Computed values

| crystal | case | theory | remark | ETS(covered) − ETS(clean), both relative to the gas phase [eV] |
|---|---|---|---|---|
| HCOOH* → COOH* + H* on Ru(10-15) with 1.2 2,4-dimethylpentadienyl ligands per nm² preadsorbed | 1.69 nm² cell, dmpd: 2,4-dimethylpentadienyl | rev-vdW-DF2 | this method missed its lab check on clean surfaces' barriers; the clean surface was searched harder than the layer; the clean surface's cell may differ in width; the clean surface's value is doubtful | 0.26 |
| WCl6(ads) → WCl5(ads) + Cl(ads) on Si-terminated tetragonal WSi2(112), N(CH3)2-precovered at 3.2 nm⁻² | in-plane cell area 1.24 nm² | optB88-vdW//rev-vdW-DF2 | the same calculation in rev-vdW-DF2 missed its lab check on clean surfaces' barriers | 0.05 |
| the reaction HF* → F* + H* on Rh(111) precovered with 11.9 F per nm² | 1.01 nm² cell | r2SCAN+rVV10//rev-vdW-DF2 | the same calculation in rev-vdW-DF2 missed its lab check on clean surfaces' barriers; the barrier may be too high, as the path starts above the reactants' lowest state; a lower path, on which other bonds change too, may exist; only an estimate, as no saddle converged; the slab's lower magnetic state isn't used; it binds differently on the clean surface | 1.38 |
| decomposition of surface-bound CH3CH2OH to surface-bound CH3CH2O and H on Mo(110) with 8.9 coadsorbed Cl atoms per nm² | in-plane cell area 1.12 nm² | rev-vdW-DF2 | this method missed its lab check on clean surfaces' barriers; it binds differently on the clean surface | 1.19 |
| bond cleavage in CO2* forming CO* + O* on Si-terminated tetragonal MoSi2(112) after preadsorption of 7.3 O atoms nm⁻² | in-plane cell area 1.24 nm² | optB88-vdW//rev-vdW-DF2 | the same calculation in rev-vdW-DF2 missed its lab check on clean surfaces' barriers; the layer has a lower arrangement that the search missed; the surface itself rearranges; counts from the reactant's rearranged layer; the top may be too high, as its layer is in a higher form than the reactant's; may include a further rebuilding of the surface; only an estimate, as no saddle converged | 0.23 |
| the reaction Ir(MeCp)(chd)* → Ir(cyclo[CH2CHCHCHCHCH])(MeCp)* + H* on Ir(111) precovered with 5.6 CO per nm² | 1.61 nm² cell, chd: 1,3-cyclohexadiene | rev-vdW-DF2 | this method missed its lab check on clean surfaces' barriers; it binds differently on the clean surface | -0.19 |
| the reaction Ni(CH2CHCH2)(Cp)* → Ni(Cp)* + CH2CHCH2* on Ni/Si-terminated NiSi(111) precovered with 2.6 N(CH3)2 per nm² | 1.16 nm² cell | optB88-vdW//rev-vdW-DF2 | the same calculation in rev-vdW-DF2 missed its lab check on clean surfaces' barriers; the barrier may be too high, as the path starts above the reactants' lowest state; the layer rearranges into a higher form than its reference, and a lower one may exist; it binds differently on the clean surface | 0.96 |